DFT results

HfO2 (Pca21), Zr on Hf's site next to Zr on Hf's site, charge -1, spin 1/2, about C1 symmetry, nucleus: Hf with 7 O at 2.04 to 2.27 Å, 3.52 Å from the atom with the most spin / r2SCAN on HSE06 geometries (remark: hardly checked against measurements for such a metal; the electron may be partly the host's own; the isotropic part lacks core polarization) / isotropic hyperfine coupling constant of ¹⁷⁷Hf: 10.9 MHz / axial part (A∥ − A_iso)/2 of the ¹⁷⁷Hf hyperfine tensor: 0.32 MHz